Q: What does DFT (r2SCAN) give for Ca3Zn2Sn (Cmmm)?
A: The density of states at the Fermi energy including spin-orbit interaction is 0.54 per eV per atom.

Task: estimate the DFT (r2SCAN) result for Ag7Te2S2 (C2/m, monoclinic).
Answer: density of states at the Fermi energy including spin-orbit interaction 0.40 per eV per atom

Q: What does DFT (r2SCAN) give for the rhodium platinum germanide RhPt2Ge3 (R-3c, rhombohedral)?
A: The density of states at the Fermi energy including spin-orbit interaction is 0.40 per eV per atom.

Task: estimate the r2SCAN+rVV10 result for NaCePu2Se4 (P2/m).
Answer: density of states at the Fermi energy including spin-orbit interaction 0.55 per eV per atom

Q: What does DFT (r2SCAN) give for the strontium protactinium titanium oxide Sr3PaTi2O9 (P-3m1, trigonal)?
A: The density of states at the Fermi energy including spin-orbit interaction is 0.21 per eV per atom.

Task: estimate the DFT (r2SCAN) result for intermetallic TaMnRuAl (P4mm, tetragonal).
Answer: density of states at the Fermi energy including spin-orbit interaction 0.43 per eV per atom and cohesive energy per atom with spin-orbit coupling (SOC) 5.53 eV atom⁻¹

Q: What does DFT (r2SCAN) give for the lanthanum rhodium indium antimonide La2Rh4InSb3 (P-4m2, tetragonal)?
A: The density of states at the Fermi energy including spin-orbit interaction is 0.56 per eV per atom.

Task: estimate the DFT (r2SCAN) result for intermetallic Sr6Au3Zn (P21/m, monoclinic).
Answer: density of states at the Fermi energy including spin-orbit interaction 0.67 per eV per atom

Task: estimate the DFT (r2SCAN) result for intermetallic CrAu4Zn3 (R-3m, rhombohedral).
Answer: density of states at the Fermi energy including spin-orbit interaction 0.28 per eV per atom

Q: What does DFT (r2SCAN) give for ordered Au3In1.5Al0.5 (P21/m, monoclinic)?
A: The density of states at the Fermi energy including spin-orbit interaction is 0.33 per eV per atom.

Q: What does DFT (r2SCAN) give for intermetallic RhPt6Au (P4/mmm, tetragonal)?
A: The density of states at the Fermi energy including spin-orbit interaction is 1.13 per eV per atom.

Task: estimate the DFT (r2SCAN) result for the lanthanum iridium platinum germanide La2IrPt3Ge4 (P-4m2, tetragonal).
Answer: density of states at the Fermi energy including spin-orbit interaction 0.57 per eV per atom

Q: What does DFT (r2SCAN) give for the lanthanum magnesium iridium germanide La2MgIr4Ge3 (P-4m2, tetragonal)?
A: The density of states at the Fermi energy including spin-orbit interaction is 0.62 per eV per atom.

Q: What does DFT (r2SCAN) give for VW (Pm-3m)?
A: The density of states at the Fermi energy including spin-orbit interaction is 0.85 per eV per atom and the cohesive energy per atom with spin-orbit coupling (SOC) is 6.19 eV atom⁻¹.

Task: estimate the DFT (r2SCAN) result for intermetallic PdInSn2 (P21/m, monoclinic).
Answer: density of states at the Fermi energy including spin-orbit interaction 0.41 per eV per atom

Task: estimate the DFT (r2SCAN) result for intermetallic Sr2InSn6 (Immm, orthorhombic).
Answer: density of states at the Fermi energy including spin-orbit interaction 0.38 per eV per atom

Q: What does DFT (r2SCAN) give for CaPt2Zn3 (P6/mmm)?
A: The density of states at the Fermi energy including spin-orbit interaction is 0.33 per eV per atom and the cohesive energy per atom with spin-orbit coupling (SOC) is 3.51 eV atom⁻¹.

Q: What does DFT (r2SCAN) give for MgTiPdAu (F-43m)?
A: The density of states at the Fermi energy including spin-orbit interaction is 0.76 per eV per atom.

Q: What does DFT (r2SCAN) give for the yttrium iridium zinc silicide Y2Ir3ZnSi4 (P-4m2, tetragonal)?
A: The density of states at the Fermi energy including spin-orbit interaction is 0.45 per eV per atom and the cohesive energy per atom with spin-orbit coupling (SOC) is 5.69 eV atom⁻¹.

Q: What does DFT (r2SCAN) give for the hafnium nitride Hf2N (P42/mnm, tetragonal)?
A: The density of states at the Fermi energy including spin-orbit interaction is 0.41 per eV per atom and the cohesive energy per atom with spin-orbit coupling (SOC) is 6.96 eV atom⁻¹.

Task: estimate the DFT (r2SCAN) result for intermetallic CaPd4Pt2 (I4/mmm, tetragonal).
Answer: density of states at the Fermi energy including spin-orbit interaction 0.83 per eV per atom

Task: estimate the DFT (r2SCAN) result for intermetallic Ti3Pd6Sn (P-1, triclinic).
Answer: density of states at the Fermi energy including spin-orbit interaction 0.57 per eV per atom

Task: estimate the DFT (r2SCAN) result for intermetallic K2Mg5Pb3 (I4/mmm, tetragonal).
Answer: density of states at the Fermi energy including spin-orbit interaction 0.17 per eV per atom

Q: What does r2SCAN+rVV10 give for Ba6Sb2PS (P21/c, monoclinic)?
A: The density of states at the Fermi energy including spin-orbit interaction is 0.36 per eV per atom.